{"formula": "AlIn2ScN4", "sg": "Amm2", "case": "at 5 GPa", "xc": "DFT-r2SCAN", "theoretical energy band gap [eV]": 1.77}
{"formula": "ZnHg3Cd2S6", "sg": "Cm", "xc": "DFT-r2SCAN", "direction-averaged hole mass m_h (harmonic mean) [m_e]": 0.257}